Calculated properties

According to r2SCAN, Sn-119 Moessbauer spectrometry of In8Sn3Bi2 (C2/m, monoclinic) has a ⟨δ⟩ relative to CaSnO3 or SnO2 of 2.78 mm/s. According to r2SCAN shifted to the HSE06 gap + spin-orbit coupling, RbAuC2 (P4/mmm, tetragonal) has a RI at 589 nm (polarization ⊥ c) of 1.76 and a refractive index n_c at 589 nm of 2.72.